Simulation summary

* zinc hafnium fluoride ZnHfF6 (R-3): r2SCAN average electron effective mass 0.59 m₀
* KNb(PO4)2 (C2/c): r2SCAN theoretical minimum direct band gap 3.30 eV
* PaOTe (P4/nmm): r2SCAN+rVV10 Te 5s orbital occupancy per atom 1.7, normalized first moment of the occupied Te 5s projected density of states about EF -11.44 eV, Te 5p orbital occupancy per atom 4.2, normalized first moment of the occupied Te 5p projected density of states about EF -2.99 eV
* radium tin bromide RaSn3Br8 (R-3m): r2SCAN+rVV10 nearest-neighbour Sn–Br distance 2.97 Å, nearest-neighbour Ra–Br distance 3.27 Å
* yttrium ruthenium rhodium germanide YRuRhGe2 (I-4m2): r2SCAN nearest-neighbour Rh–Ge distance 2.43 Å, nearest-neighbour Ru–Ge distance 2.43 Å, nearest-neighbour Y–Ge distance 3.21 Å
* Cs2Li2CeO4 (C2/m): r2SCAN average volume per atom 17 Å^3/atom
* ScOsGe (P-62m): r2SCAN C11 335 GPa, C12 114 GPa, C13 137 GPa, C33 205 GPa, C44 133 GPa
* Tm(HCO2)3 (R3m): r2SCAN average electron effective mass 1.30 m₀
* sodium lithium rhodium fluoride NaLi2RhF6 (R3): r2SCAN effective mass of conduction electrons within the a–b plane 16 m₀, electron effective mass along [001] 14 m₀
* intermetallic Ta2Al3 (Fdd2): r2SCAN enthalpy of formation -0.3 eV per atom [experiment: Ta2Al3 (phase not stated): formation enthalpy = -94.6 kJ/mol (298 K, Knudsen effusion mass spectrometry)]
* scandium titanium nitride ScTi2N3 (Immm): r2SCAN interband ε2 at 3 eV 2.7, interband ε2 at 5 eV 8.3
* intermetallic CaLa6Co2 (Immm): r2SCAN average volume per atom 31 Å^3/atom
* manganese niobium oxide Mn4Nb2O9 (P-3c1): r2SCAN+U Mn 3d orbital occupancy per atom 5.2, centre of gravity of the occupied Mn 3d states with respect to the top of the valence band -2.42 eV, Nb 4d orbital occupancy per atom 2.6, centre of gravity of the occupied Nb 4d states with respect to the top of the valence band -4.95 eV, O 2p orbital occupancy per atom 5.0, centre of gravity of the occupied O 2p states with respect to the top of the valence band -3.76 eV
* vanadium tin silicide V6SnSi (Pm-3): r2SCAN logarithmic volume derivative of the magnetic moment 0.08, K 186 GPa
* bismuth phosphide (C2/m): r2SCAN+rVV10 theoretical Eg (with SOC) 0.00 eV
* cobalt silicide Co3Si (Fm-3m): r2SCAN interband ε2 at 0.5 eV 3.9, interband ε2 at 0.75 eV 6.9, interband ε2 at 1 eV 8.1, interband ε2 at 1.25 eV 8.8, interband ε2 at 1.5 eV 8.8, interband ε2 at 2 eV 23